Crystal, Symmetry, Method, Result
Ba3Rh2Zn, P21/c, DFT (r2SCAN), avg. Bader charge (Ba) 1.05 e; avg. Bader charge (Rh) -1.35 e; avg. Bader charge (Zn) -0.44 e
NaAu(SO₄)₂, P2₁/c, DFT (r2SCAN), main component Vzz of the EFG tensor at Na -1.32 ×10²¹ V/m²; Na quadrupolar asymmetry parameter ηQ 0.87; magnitude of the Na quadrupole coupling constant 3.33 MHz; highest-frequency Na NQR line 1.86 MHz; main component Vzz of the EFG tensor at S -5.64 ×10²¹ V/m²; S quadrupolar asymmetry parameter ηQ 0.63
K₂PaCl₄F₂, C2/m, r²SCAN+rVV10 shifted to the HSE06 gap, "refractive index at 589 nm at 46° to the c axis 1.60; n (λ = 589 nm, E at 36° to a) 1.65; index of refraction along b at a wavelength of 589 nm 1.67"
CaLa₂Cu, P4mm, DFT (r2SCAN), interband part of Im ε(ω) at a photon energy of 0.5 eV 76; interband part of Im ε(ω) at a photon energy of 0.75 eV 49; interband part of Im ε(ω) at a photon energy of 1 eV 40; interband part of Im ε(ω) at a photon energy of 1.25 eV 34; interband part of Im ε(ω) at a photon energy of 1.5 eV 25; interband part of Im ε(ω) at a photon energy of 2 eV 17